Within DFT-HSE06, the (010) TlHClBr surface [No. 8] (slab thickness = 12.5 Å) (remark: doubtful: it includes the strain energy of another functional's geometry) is found to have an E_surf of 0.05 J/m².
the (010) WMo2Si6 surface [No. 69] (slab thickness = 7.8 Å) was studied in rev-vdW-DF2 (remark: doubtful: it includes the strain energy of another functional's geometry), where its E_surf equals 2.56 J/m².
Within PET-OMat-S (machine-learned potential), the (110) Ru2CoCuAl4 surface [No. 99] (slab thickness = 10.5 Å) is found to have an E_surf of 1.82 J/m².
the (110) ordered W0.5Mo0.5Al surface [No. 99] (slab thickness = 9.1 Å) was studied in DFT-HSE06 (remark: doubtful: it includes the strain energy of another functional's geometry), where its E_surf equals 2.11 J/m².
the (101) Rb2PdI6 surface [No. 87] (slab thickness = 12.7 Å) was studied in DFT-r2SCAN, where its E_surf equals 0.08 J/m².
The (110) surface of TiTaW2 [F-43m] (11.2 Å film) was studied in MACE-MPA-0 (machine-learned potential), where its E_surf equals 2.48 J/m².
Within WC, the (100) surface of HfO2 [C2/m] (7.7 Å film) (remark: doubtful: it includes the strain energy of another functional's geometry) is found to have an E_surf of 1.09 J/m².
Within DFT-r2SCAN, the (010) Ni2Cu13 surface [No. 2] (slab thickness = 10.7 Å) is found to have an E_surf of 1.94 J/m².
Within MACE-MPA-0 (machine-learned potential), the (11-20) surface of CsEuS2 [R-3m] (4.1 Å film) is found to have an E_surf of 0.42 J/m².
Within DFT-HSE06, the (101) Sc3CuAl2 surface [No. 123] (slab thickness = 9.2 Å) (remark: doubtful: it includes the strain energy of another functional's geometry) is found to have an E_surf of 1.61 J/m².
the (110) Ti4FePd3 surface [No. 123] (slab thickness = 10.0 Å) was studied in EAM (force field), where its E_surf equals 1.57 J/m².
Within DFT-PBEsol, the (11-20) surface of MnFe2Ni [P-6m2] (6.1 Å film) (remark: doubtful) is found to have an E_surf of 3.17 J/m².
the (10-10) Ti2C surface [No. 164] (slab thickness = 10.5 Å) was studied in vdW-DF3-opt2 (remark: doubtful: it includes the strain energy of another functional's geometry), where its E_surf equals 2.76 J/m².
Within DFT-PBEsol, the (001) surface of BaPdIn [C2/m] (5.7 Å film) is found to have an E_surf of 0.46 J/m².
Within DFT (LDA), the (110) VP surface [No. 109] (slab thickness = 13.3 Å) (remark: doubtful: it includes the strain energy of another functional's geometry) is found to have an E_surf of 2.67 J/m².
Within DFT-HSE06, the (010) surface of TiRu6Al5 [Cmmm] (19.0 Å film) (remark: doubtful: it includes the strain energy of another functional's geometry) is found to have an E_surf of 2.44 J/m².